Computed values

At the LAK level, CSi<sub>5</sub> (space group I-4m2) (remark: doubtful: it includes the strain energy of another functional's geometry) shows a ΔH<sub>f</sub> of 0.26 eV/atom.

According to GGA-PBE, LaBiAl<sub>2</sub>O<sub>6</sub> (space group P4/nbm) has a ΔH<sub>f</sub> of -2.64 eV/atom.

According to r2SCAN meta-GGA, CdZn4SeTe4 (space group R-3m) has a ΔH<sub>f</sub> of -0.29 eV/atom.

According to MACE-MPA-0 (machine-learned potential), Fe<sub>2</sub>CoPd (space group P4mm) has a ΔH<sub>f</sub> of -0.01 eV/atom.